LAK on r²SCAN geometries gives a Ga atom (bonded to 5 O; 3.78 Å from the defect) at an O vacancy (charge +2; the missing O was bonded to 2 In and 1 Zn; nearest metals Zn at 2.1 Å, In at 2.2 Å, In at 2.4 Å, Ga at 3.1 Å and Ga at 3.4 Å) in non-crystalline InGaZnO4 (remark: such values missed their lab check; a learned potential made the glass) a ⁷¹Ga quadrupole coupling constant (C_Q) of 21.6 MHz.